According to GGA-PBEsol, the band of the rock of CH3 bonded to C (mixed with the C-C stretch of CH3 bonded to C; the 3rd highest in wavenumber of 4 such; 2 modes per cell) at the reacting site before the step O-AlMe(OiPr)* + H2O → O-Al(OH)(OiPr)* + CH4 (earlier: AlMe2(OiPr) monomer binds at O-H and loses Me as CH4) on a-InGaZnO₄ surface at a coverage of 6.9 OH/nm² (cell covering 1.2 square nanometres) (remark: such values missed their lab check in r2SCAN+rVV10; one small patch, and a learned potential made the glass) has a harmonic wavenumber (intensity-weighted mean) of 899 cm-1.

According to GGA-PBEsol, the band of the C-H stretch of CH2 bonded to two C (the higher in wavenumber of 2 such; one mode per cell) at the reacting site after the step Ru(chd)(CO)3 → Ru(chd)(CO)2* + CO (chd = 1,3-cyclohexadiene) on (0001) face of beta-Si₃N₄ carrying 6.0 NH₂ sites and 6.0 NH sites per nm² (cell covering 1.5 square nanometres) (remark: such values missed their lab check in r2SCAN+rVV10; the product may have lower forms) has a harmonic wavenumber of 2961 cm-1.

At the rev-vdW-DF2 level, the band of the O-H stretch of OH bonded to Hf (the 2nd highest in wavenumber of 3 such; one mode per cell) at the reacting site after the step O-Hf(C5H5)(OH)2* + H2O → O-Hf(OH)3* + CpH (earlier: HfCp(NMe2)3 binds at O-H and loses NMe2 as HNMe2, then H2O replaces the grafted group's NMe2 with OH, releasing HNMe2 (twice)) on alpha-cristobalite SiO₂ (101) surface carrying 4.9 × 10¹⁴ single silanols/cm² (cell covering 1.6 square nanometres) (remark: such values missed their lab check in r2SCAN+rVV10; the product may have lower forms) shows a harmonic wavenumber of 3743 cm-1.

According to rev-vdW-DF2, the band of the symmetric Hf-N stretch of NH2 bonded to Hf (one mode per cell) at the reacting site after the step N-H* + N-Hf(NH2)3* → (N)2Hf(NH2)2* + NH3 (earlier: HfCl4 binds at N-H and loses Cl as HCl, then NH3 replaces the grafted group's Cl with NH2, releasing HCl (three times)) on NH₂/H-terminated AlN(101̄0) (one NH₂ on each surface Al, one H on each surface N) (cell covering 0.9 square nanometres) (remark: the product may have lower forms; less sure, as it couples to atoms that were held) has a harmonic wavenumber of 561 cm-1.

According to GGA-PBEsol, the band of the Si-O stretch of OH bonded to Si (2 modes per cell) at the reacting site before the step O-H* + O-MoO2Cl* → (O)2MoO2* + HCl (earlier: MoO2Cl2 binds at O-H and loses Cl as HCl) on 2×1-reconstructed (100) face of silicon with each row consisting of identically oriented OH–Si–Si–H dimers (cell covering 1.2 square nanometres) (remark: another conformer than in r2SCAN+rVV10) has a harmonic wavenumber (intensity-weighted mean) of 788 cm-1.

According to PBEsol at r2SCAN's lattice, Li on Ga's site next to N on O's site in beta-Ga2O3 (C2/m) (charge +2, at a 3-fold site of O and a 4-fold site of Ga, C1 symmetry, local vibrational mode: the highest of 3) (remark: its lab check passed, but had no case like this) has a harmonic wavenumber (80-site cell, one k-point) of 1104 cm-1.

At the HSE06 at r2SCAN's lattice level, Mg on Si's site next to Si on C's site in 4H-SiC (P63mc) (4H polytype, charge -1, C3v symmetry, local vibrational mode: the 3rd highest of 4, 2-fold degenerate, in a phonon gap) (remark: its lab check passed, but had no case like this) shows a harmonic wavenumber of 684 cm-1.

According to r2SCAN+rVV10, the band of the O-H stretch of OH bonded to two Hf (the higher in wavenumber of 2 such; one mode per cell) at the reacting site after the step O-H* + O-MoO2Cl* → (O)2MoO2* + HCl (earlier: MoO2Cl2 binds at O-H and loses Cl as HCl) on hydroxylated (001)-oriented monoclinic HfO₂ surface with 7.6 × 10¹⁴ bridging OH/cm² (cell covering 1.1 square nanometres) (remark: such values missed their lab check in r2SCAN+rVV10; the product may have lower forms) has a harmonic wavenumber of 3843 cm-1, an anharmonic wavenumber (Morse estimate) of 3657 cm-1 and a harmonic wavenumber with D in place of H of 2797 cm-1.